{"compound": "Hf2ZrC3", "space_group": "I4/mmm", "system": "(110) surface, 9.3 Å film", "method": "optB88-vdW", "electron work function [eV]": 4.33}
{"compound": "Ca3Pd2", "space_group": "R-3", "system": "neutral Ca-on-Pd antisite, 30-atom cell, Pd-rich", "method": "PET-MAD-S 1.6 (machine-learned potential)", "ΔE_f [eV]": 3.87}
{"compound": "Ti3Ni5 intermetallic", "space_group": "P4/mmm, no. 123", "system": "(110) face, thickness t = 6.5 Å", "method": "WC", "remark": "doubtful: it includes the strain energy of another functional's geometry", "surface energy [J/m²]": 2.27}
{"compound": "YbAl2Ge2", "system": "(0001) film, about 14 Å thick", "method": "PBEsol", "remark": "doubtful", "DOS within ~0.2 eV of E_F [states/eV per atom]": 1.505}
{"compound": "BaPtAl2 intermetallic", "space_group": "Cmcm, no. 63", "system": "(001) face, thickness t = 11.0 Å", "method": "HSE12s", "calculated E_g [eV]": 0.00}
{"compound": "A15 Nb3Te", "method": "r2SCAN", "DOS within ~0.4 eV of E_F [states/eV per atom]": 0.480}
{"compound": "GST124 (GeSb2Te4)", "space_group": "R3m, no. 160", "system": "platinum substitutional on germanium, 1/4 substitution", "method": "HISS", "remark": "doubtful", "total magnetic moment per cell [μ_B]": 2, "maximum site-projected spin moment [μ_B]": 0.578}
{"compound": "calcium chromium nickel arsenide (CaCrNiAs2)", "space_group": "I-4m2, no. 119", "system": "molybdenum substitutional on chromium, 1/5 substitution", "method": "r2SCAN", "remark": "doubtful", "DOS within ~0.4 eV of E_F [states/eV per atom]": 0.396, "spin polarization near E_F [%]": 62.05, "total magnetic moment per cell [μ_B]": 10, "maximum site-projected spin moment [μ_B]": 2.898}